DFT results

Task: estimate the r2SCAN+rVV10 result for bcc Cs(110) covered by body-centered cubic V(110).
Answer: work of separation per unit area 0.995 J m⁻², minimum atom–atom distance between film and substrate 3.49 Å and work function difference (film minus the substrate) 2.78 eV

Task: estimate the HSE result for wurtzite-derived zinc silicon nitride.
Answer: HSE06 hole complexity factor 4.5, smallest principal hole effective mass (HSE06) 0.58 m_0, m_h* in the heaviest direction (HSE06) 4.06 m_0, minimum vertical separation between the two highest valence bands near the VBM (HSE06) 0.00 eV, assured valence-band Fermi surface complexity factor N_v*K* from HSE06 4.0 and assured hole density-of-states effective mass (HSE06) 3.03 m_0